[DLPNO-CCSD(T)/CBS//B3LYP-D4 plus ωB97M-V/SMD solvation] aqueous reaction CH3COOH + Si(OH)3(OB(OH)2) → B(OH)2(OC(O)(CH3)) + Si(OH)4, undissociated solutes at 1 mol L⁻¹ in pure water, no explicit solvent molecules (remark: checked against only a few measurements): free-energy change ΔG from reactants to products at 25 °C = 19.2 kJ/mol
[RPBE//rev-vdW-DF2] adsorbed Ta(CH3O)5 on Si-terminated TaSi2(10-12) (remark: the same calculation in rev-vdW-DF2 missed its lab check): E_ads (negative if bound) = 0.84 eV, ΔE_f [Ta(s), CH4(g), H2O(g), H2(g) reference] = 4.09 eV
[DFT (r2SCAN)] Σ53 (950)[001] symmetric tilt grain boundary in bcc Mo (remark: this method missed its lab check): grain boundary energy = 2.231 J m-2, interfacial excess volume per unit area = 0.25 Å
[transition-state theory on ωB97M-V//r2SCAN+rVV10] SiOCH, modeled as methylated amorphous SiO2 with 2.8 Si-CH3 and 1.4 OH per nm², reaction [C4H10O3P]* + Ru(chd)(CO)3 → [C4H10O3P]Ru(chd)(CO)2* + CO (Ru(chd)(CO)3 = tricarbonyl(1,3-cyclohexadiene)ruthenium) at a full inhibitor layer of butylphosphonic acid (bound by BuPO3H2 + OH* → PC4H10O3* + H2O; 0.7 per nm²), 1.45 nm² supercell, gas pressure 10 Pa (remark: not checked against measurements; an unconfirmed saddle; one patch of a glass that a learned potential made; the slab may have a lower form; with estimated vibrations): Arrhenius parameter E_a for the rate constant from the adsorbed state at 250 °C = 2.45 eV, log10(k/s⁻¹) from the adsorbed state at 250 °C = -12.1, log10 of the back-reaction rate constant in s⁻¹ at 250 °C = 1.0, log10 of the reaction probability per impingement at T = 250 °C = -24.0